Calculated properties

Task: estimate the DFT (PBEsol) result for layered hexagonal (held flat) AlN with Zn on 16.7% of the cation sites and Hf on 16.7% of the cation sites (clamped to the wurtzite phase's (0001) plane at -1% biaxial strain, one quasi-random Al32Zn8Hf8N48 cell) (remark: not checked against measurements).
Answer: ΔE vs. wurtzite film 349.3 meV per formula unit

Q: What does HSE06 hybrid DFT give for substitutional Ti on the Al site in rhombohedral perovskite LAO (remark: less sure for a partly filled d or f shell; r2SCAN misplaces the host's 4f levels; the host's gap may be too narrow; this method missed its lab check)?
A: The trap level Et − Ev (+1/0) is 4.06 eV and the trap depth Ec − Et (+1/0) is 1.42 eV.

Task: estimate the G0W0@ωB97X-D3(BJ)//ωB97X-D3(BJ) result for gaseous AsOCl3 (name: trichlorooxoarsenic) (remark: not checked against measurements).
Answer: negative of the energy of occupied level 8 relative to vacuum, counted from the highest, degenerate levels grouped 20.1 eV, negative of the energy of occupied level 9 relative to vacuum, counted from the highest, degenerate levels grouped 26.4 eV, negative of the energy of occupied level 10 relative to vacuum, counted from the highest, degenerate levels grouped 27.6 eV and negative of the energy of occupied level 11 relative to vacuum, counted from the highest, degenerate levels grouped 30.4 eV

Q: What does r2SCAN ΔSCF on r2SCAN+rVV10 geometries give for a C atom (in C5HF6O2; bonded to O and 2 C; one of 2 alike) of reacted hexafluoroacetylacetone (enol) (split into C5HF6O2 (on Mg) and H (on O)) on clean MgO(100) slab (areal coverage of 0.71 per square nanometer) (remark: not checked against measurements; other products may be lower)?
A: The initial-state part of the C 1s shift (relative to C bonded to O and 2 C in gaseous Hhfac, a mean over 2 such atoms) is -0.86 eV.

Q: What does r2SCAN meta-GGA give for a Zn atom (bonded to 4 O; 3.81 Å from the defect) at an O vacancy holding one H (charge +1; as H on metal; the missing O was bonded to 3 Zn; nearest metals Zn at 1.7 Å, Zn at 1.8 Å, Zn at 2.7 Å, Zn at 2.9 Å and Zn at 3.2 Å) in non-crystalline In-Zn oxide of metal composition In:Zn = 1:2 (remark: not checked against measurements; a learned potential made the glass; without the cell's charged background, about 0.2 eV higher per unit of positive charge; with the core hole its sign may differ)?
A: The Zn 1s binding energy shift in the initial-state approximation, relative to the Zn mean in the pristine film is -0.08 eV and the Zn 1s binding energy shift in the initial-state approximation, relative to the same atom without the defect is -0.11 eV.

Task: estimate the DD-RSH-CAM result for Sr on Al's site in ScAl7N8 in Cm (an ordered alloy, on the 2a site with 4 N neighbours at a mean 1.91 Å) (remark: this charge state isn't settled).
Answer: d_min(Sr–N), q = 0 2.29 Å, distance of the Sr atom from the lattice site, charge 0 0.15 Å, d_min(Sr–N), q = -1 2.30 Å and distance of the Sr atom from the lattice site, charge -1 0.05 Å

Q: What does r2SCAN with a full core hole give for an O atom (neighbours In at 2.05 Å (which has 5 O), In at 2.06 Å (5 O), In at 2.28 Å (6 O)) in In-Ga-Zn oxide (amorphous, 3:1:1 metal atomic ratio) (pristine structure from quench run 5, 1 eV line broadening, absolute energy scale set by the measured peak of ZnO) (remark: such values missed their lab check; a learned potential made the glass)?
A: The oxygen K-edge photoabsorption onset (defined by σ reaching 0.25 Mb) is 531.10 eV, the O K-edge XAS centroid (528–548 eV) is 538.44 eV, the O K-edge NEXAFS peak position (1st of 3) is 533.2 eV, the photon energy of O K-edge absorption peak 2 of 3 is 537.8 eV and the position of the 3rd of 3 oxygen K-edge X-ray absorption peaks is 547.2 eV.

Q: What does LAK on r2SCAN geometries give for an O atom (bonded to 1 In and 2 Ga at 1.81 to 2.18 Å) in In-Ga-Zn oxide (amorphous, 1:2:1 metal atomic ratio) (defect-free, melt-quenched sample 6) (remark: such values missed their lab check; a learned potential made the glass)?
A: The ¹⁷O NMR quadrupolar coupling parameter C_Q is 4.46 MHz.

Task: estimate the HSE06-D3(BJ)//r2SCAN+rVV10 with a CCSD(T) cluster correction result for the etch step (*Si)2(*SiH)Si• + HCl(g) → (*Si)2(*SiH)SiCl + H(g) (the dangling bond taking Cl from HCl) on (100) silicon with a 2×1 dimer reconstruction and every dimer atom singly H-terminated (1.18 nm² surface cell) (remark: not checked against measurements).
Answer: E_ads of the reactant (negative if bound) -0.16 eV, reaction energy from separated reactants to separated products 0.32 eV, energy of the adsorbed products relative to the separated reactants 0.33 eV and desorption energy E_des of the volatile product -0.01 eV

Task: estimate the DD-PBE0 on HSE06 geometries result for substitutional Sn on the As site in zinc-blende gallium(III) arsenide in F-43m, #216 (charge 0, spin 1/2, about C1 symmetry, nucleus: As with 4 Ga at 2.43 to 2.46 Å, 4.09 Å from the atom with the most spin) (remark: probably depends on the cell's size; sensitive to the k-mesh).
Answer: ⁷⁵As nuclear quadrupole coupling constant 8.70 MHz and N↑ − N↓ in the atom's Voronoi cell 0.024 electrons

Task: estimate the r2SCAN meta-GGA result for a defect pair of an Y monovacancy and substitutional N on the O site in cubic yttria (charge +2, C1 symmetry, local vibrational mode: the highest of 3).
Answer: kinetic energy distribution (KED) fraction for the N atom in the defect 0.52, mode kinetic energy fraction on O at 1.26 Å from the defect's N 0.32, mode kinetic energy fraction on O at 1.27 Å from the defect's N 0.17 and angular deviation from ⟨111⟩ of the motion of the nitrogen atom in the defect 10 deg

Task: estimate the r2SCAN+rVV10 result for a C atom (bonded to 2 H, C and Zn) of intact adsorbed ZnEt2 on bare monoclinic ZrO2(-111) (coverage 0.75 per nm²).
Answer: C-H bond distance 1.10 Å, bond distance R(C–C) 1.53 Å, C-Zn bond distance 1.99 Å and vertical distance above the highest heavy atom of the adsorbate-free surface 1.7 Å